Calculated properties

HfRh5 (space group Cmmm) | MACE-MPA-0 (machine-learned potential) | lowest optical phonon at the zone centre (negative if imaginary): 105.7 cm⁻¹
ordered PbS0.25Se0.25Te0.5 (space group Imma) | HSE | calculated smallest direct gap: 0.986 eV
NbWS4 (space group P2/m) | r²SCAN+rVV10 | energy of formation: -1.0 eV per atom
Ti3VMo4Pd4 (space group P-1) | HSE (remark: doubtful: it includes the strain energy of another functional's geometry) | energy relative to the I4mm order: -3.374 meV/atom
MoCoSi (space group F-43m) | GGA-PBEsol | energy of formation: -0.3 eV per atom
chalcopyrite AgInSe2 (space group I-42d) | B1WC | onset of strong absorption (10 per μm): 2.222 eV | reflectance at 589 nm: 24.61 % | refractive index at 589 nm: 2.905 | extinction coefficient at 589 nm: 0.405 | refractive index at 193 nm: 2.349 | extinction coefficient at 193 nm: 1.479 [experimental value: refractive index 2.62 (chalcopyrite, at 10600 nm)]
Li2BaSiSTeSe2 (space group Cm) | MACE-MPA-0 (machine-learned potential) | volume: 26 Å³ per atom
CuAg3V4O12 (space group Immm), biaxially strained by +3% in the (001) plane | GGA-PBEsol | lattice constant a: 7.559 Å | lattice constant b: 7.559 Å | lattice constant c: 7.216 Å | density: 6.307 g/cm³ | mean distance to the nearest neighbour: 1.987 Å | shortest distance from Cu to its first shell of neighbours: 2.039 Å
Ir2AgZn5 (space group I4/mmm), uniaxial [100] strain of +1%, laterally clamped | GGA-PBEsol | density of states within about 0.2 eV of the Fermi level: 0.389 states/eV per atom | energy relative to the unstrained cell: 1.084 meV/atom | uniaxial stress, positive in tension: 2.696 GPa
Co3Pd2 (space group P4/mmm) | EAM (force field) | elastic constant C44: 96.45 GPa | Poisson's ratio (Hill average): 0.352 | longitudinal speed of sound in a polycrystal: 5.167 km/s | transverse speed of sound in a polycrystal: 2.470 km/s | elastic Debye temperature: 353.7 K
Mg6Pd8PbAs (space group P2/m) | r²SCAN | density of states within about 0.4 eV of the Fermi level: 0.356 states/eV per atom
TaWCu2Rh2 (space group Imm2) | WC | density of states within about 0.2 eV of the Fermi level: 0.962 states/eV per atom
TaNbO5 (space group Pmc21) | r²SCAN | volume: 17 Å³ per atom
Ag3AuO6 (space group P1) | r²SCAN | elastic Debye temperature: 315.7 K
Al5Te6 (space group C2/m) | HSE | density of states within about 0.4 eV of the Fermi level: 0.244 states/eV per atom
NbMo3Se6Te2 (space group P3m1) | r²SCAN | density of states within about 0.4 eV of the Fermi level: 0.263 states/eV per atom
LaHg2Cd (space group Fm-3m), fixed LaHg2Tl cell | GGA-PBEsol | shear modulus (Hill average): 15.33 GPa | Young's modulus (Hill average): 41.79 GPa | elastic constant C11: 68.32 GPa | elastic constant C12: 42.29 GPa | elastic constant C44: 17.09 GPa | Poisson's ratio (Hill average): 0.363
Ti3Pt2NiSi3 (space group P3m1) | B3PW91 | calculated smallest direct gap: 2.249 eV
Tl2VI5Br (space group I4mm) | MGGAC | calculated band gap: 0.3 eV
GaAl6BN8 (space group P3m1) | HSE | calculated band gap: 4.9 eV
LiCa2RuO6 (space group I4/m), uniaxial strain ε = -0.8% along [110] | r²SCAN | density of states within about 0.2 eV of the Fermi level: 0.314 states/eV per atom | spin polarisation near the Fermi level: 98.57 % | largest spin moment on one atom: 0.624 μB | energy relative to the unstrained cell: 0.256 meV/atom | uniaxial stress, positive in tension: -0.991 GPa
NaHF2 (space group R-3m) | SevenNet-0 (machine-learned potential) | energy of formation: -2.2 eV per atom [experimental value: formation enthalpy -906 kJ/mol, or -2.35 eV/atom (298 K)]
Mn3AsCl2Br (space group Pm), biaxially strained by -1% in the (010) plane | GGA-PBEsol | net moment: 2.1 μB per atom
PdSn (space group Pnma), -0.75% uniaxial strain along [100] | vdW-DF2 | density of states within about 0.2 eV of the Fermi level: 0.261 states/eV per atom